{"compound": "2H-WS2", "space_group": "P63/mmc", "system": "S vacancy", "method": "DFT-HSE06", "ZPL energy for hole capture by the -1 charge state [eV]": 1.18, "E_rel (h⁺ capture at q = -1) [eV]": 0.10, "average phonon energy ⟨ħω⟩ for hole trapping at a defect of charge -1 [meV]": 24, "lower bound on the Huang–Rhys factor S for hole capture in charge state -1": 4.1, "classical hole capture barrier (q = -1) [eV]": 2.95, "peak photon energy emitted if hole capture by the -1 charge state is radiative [eV]": 1.08}
{"compound": "LaAuOSe (001) surface", "space_group": "#67", "system": "outermost layer half a plane of Au, subsurface Se", "method": "DFT-r2SCAN", "mean in-plane tensile surface stress [N/m]": -0.5}
{"compound": "stannite Ag₂CdSnS₄", "system": "vacant sulfur site", "method": "r2SCAN+rVV10 with HSE06 band edges", "ZPL energy for hole capture by the +1 charge state [eV]": 0.73, "E_rel (h⁺ capture at q = +1) [eV]": 0.23, "average phonon energy ⟨ħω⟩ for hole trapping at a defect of charge +1 [meV]": 21, "lower bound on the Huang–Rhys factor S for hole capture in charge state +1": 10.6, "classical hole capture barrier (q = +1) [eV]": 0.27, "peak photon energy emitted if hole capture by the +1 charge state is radiative [eV]": 0.50}
{"compound": "corundum (aluminum oxide)", "system": "chlorine incorporated on the oxygen sublattice", "method": "PBE0", "remark": "the host may rearrange around Cl_O(-1)", "metastable acceptor level (-1/0) above Ev [eV]": 7.66}
{"compound": "Ag₃Sn (110) surface", "space_group": "#225", "system": "outermost layer Ag₃Sn, subsurface Ag₃Sn", "method": "DFT-r2SCAN", "WF [eV]": 4.5}
{"compound": "trirutile nickel antimonate (001) surface", "system": "outermost layer half a plane of NiO₂, subsurface SbO₂, from the bulk band edges", "method": "r2SCAN+U", "ionization potential (IP) [eV]": 7.3}
{"compound": "La₃MgO (111) surface", "space_group": "#221", "system": "outermost layer La₃Mg, subsurface O", "method": "r2SCAN+rVV10", "WF [eV]": 3.1}
{"compound": "beta-PbO", "space_group": "Pbcm", "system": "self-trapped hole", "method": "r2SCAN+rVV10", "polaron binding energy [eV]": 0.27, "level position above the VBM [eV]": 0.95, "lattice deformation energy [eV]": 0.68, "hopping energy barrier E_hop [eV]": 0.06}
{"compound": "bismuth iodide", "space_group": "#162", "system": "iodine self-interstitial", "method": "DFT-HSE06", "transition level (-1/+1) above Ev [eV]": 1.57, "transition level (-1/+1) below Ec [eV]": 1.31}
{"compound": "rocksalt lanthanum arsenide (110) surface", "system": "outermost layer LaAs, subsurface LaAs", "method": "r2SCAN+rVV10", "specific surface energy [J/m^2]": 1.4}
{"compound": "Pd₂CrO₆ (011̄) surface", "space_group": "#2", "system": "outermost layer 3 O, subsurface Pd₂Cr", "method": "r2SCAN+rVV10", "calculated surface band gap [eV]": 0.17}
{"compound": "Ba₃Lu₂O₆ (101) surface", "space_group": "#139", "system": "outermost layer LuO, subsurface O", "method": "DFT-r2SCAN", "specific surface energy [J/m^2]": 0.8}
{"compound": "YRhGe (101) surface", "space_group": "#62", "system": "outermost layer Y₂Ge, subsurface Rh", "method": "DFT-r2SCAN", "surface relaxation Δz of the outer Y atoms (relative to the slab center, outward positive) [Å]": -0.06, "surface relaxation Δz of the outer Ge atoms (relative to the slab center, outward positive) [Å]": -0.04}
{"compound": "bronze-phase titania", "system": "sulfur incorporated on the oxygen sublattice, on the 4i (0.13, 0, 0.5) site", "method": "DD-RSH-CAM", "remark": "further charges may be stable", "transition level (+2/+4) above Ev [eV]": 2.96, "transition level (+2/+4) below Ec [eV]": 2.52, "transition level (0/+2) above Ev [eV]": 3.29, "transition level (0/+2) below Ec [eV]": 2.19}
{"compound": "GdTa₃O₉ (100) surface", "space_group": "#12", "system": "outermost layer 2 Ta, subsurface O", "method": "DFT-r2SCAN", "specific surface energy [J/m^2]": 1.7}
{"compound": "hexagonal boron nitride", "system": "Znᵢ diffusion, q = 0", "method": "RPA+ on r2SCAN's orbitals", "remark": "this method missed its lab check", "ΔEm for migration in the (0 0 1) plane [eV]": 0.08}
{"compound": "CeCo₂Si₂ (001) surface", "space_group": "#139", "system": "outermost layer half a plane of Ce, subsurface Si", "method": "DFT-r2SCAN", "mean in-plane tensile surface stress [N/m]": 0.8}
{"compound": "Ba₃Y₂O₆", "space_group": "#139", "system": "zirconium incorporated on the yttrium sublattice, optimal growth conditions for forming the defect", "method": "r2SCAN with HSE06 band edges", "formation energy (EF = Eg/2) [eV]": -1.31}
{"compound": "BiGeTe₃", "space_group": "#162", "system": "hydrogen interstitial, optimal growth conditions for forming the defect", "method": "r2SCAN+rVV10 with HSE06 band edges", "formation energy (charge +1, Fermi level at VBM) [eV]": 1.32, "formation energy (charge -1, Fermi level at VBM) [eV]": 1.96}
{"compound": "Ag₃VSe₂S₂ (010) surface", "space_group": "#35", "system": "outermost layer half a plane of Ag, subsurface S", "method": "r2SCAN+rVV10", "energy of occupied surface states above the valence band maximum [eV]": 0.38, "mean in-plane tensile surface stress [N/m]": 0.4}
{"compound": "ZrW₄O₁₂", "space_group": "#139", "method": "DFT-r2SCAN", "DOS at the Fermi level (SOC included) [per eV per atom]": 0.26, "cohesive energy including spin-orbit coupling [eV atom⁻¹]": 6.51}
{"compound": "MgCdSe₂", "space_group": "#115", "system": "selenium on the cadmium site", "method": "r2SCAN+rVV10 with HSE06 band edges", "double acceptor level (-2/-1) above Ev [eV]": 1.99, "double acceptor level (-2/-1) below Ec [eV]": 0.50}
{"compound": "BaPdS₂", "space_group": "#63", "system": "self-trapped hole", "method": "r2SCAN+rVV10", "remark": "no self-trapped carrier was found", "polaron binding energy [eV]": 0.00}
{"compound": "Zn₃BeTe₄ (001) surface", "space_group": "#121", "system": "outermost layer half a plane of Zn, subsurface 2 Te, from the bulk band edges", "method": "DFT-HSE06", "ionization potential (IP) [eV]": 5.3}
{"compound": "alpha-quartz silicon dioxide", "system": "potassium interstitial", "method": "DFT-HSE06", "metastable donor level (0/+1) above Ev [eV]": 7.47, "metastable donor level (0/+1) below Ec [eV]": 0.31}
{"compound": "Ca₄Bi₁.₄₆₇Sb₀.₅₃₃O", "space_group": "#139", "system": "random alloy", "method": "DFT-HSE06", "calculated band gap including spin-orbit coupling [eV]": 1.00, "calculated direct band gap [eV]": 1.76, "calculated Eg bowing factor [eV]": 0.00, "bowing parameter with spin-orbit coupling [eV]": 0.11}
{"compound": "La₃ZnAlS₇", "space_group": "#173", "system": "nitrogen incorporated on the sulfur sublattice, Wyck. 2b, frac. coords. 1/3 2/3 0.78", "method": "r2SCAN with HSE06 band edges", "emission FWHM at room temperature for electron capture in charge state 0 [eV]": 0.52}
{"compound": "Cu₂ZnGe₀.₁₂₅Sn₀.₈₇₅S₄", "space_group": "#121", "system": "random alloy", "method": "DFT-HSE06", "calculated Eg bowing factor [eV]": 0.08}
{"compound": "TiCoSi", "space_group": "#62", "system": "dilute S solute", "method": "DFT-r2SCAN", "remark": "it replaces Si", "ΔH_soln (at solute saturation) [eV]": 0.91, "ΔV on adding the solute [Å³ per solute atom]": -3.7}
{"compound": "LaY₀.₈₇₅In₀.₁₂₅O₃", "space_group": "#62", "system": "random alloy", "method": "DFT-HSE06", "calculated band gap [eV]": 6.0}
{"compound": "wolframite-type scandium tantalate", "space_group": "#13", "system": "scandium on the tantalum site", "method": "DFT-HSE06", "remark": "further charges may be stable", "double acceptor level (-2/-1) above Ev [eV]": 1.34, "double acceptor level (-2/-1) below Ec [eV]": 4.48}
{"compound": "ZrVGe (101) surface", "space_group": "#139", "system": "outermost layer half a plane of Zr, subsurface V", "method": "DFT-r2SCAN", "WF [eV]": 3.6}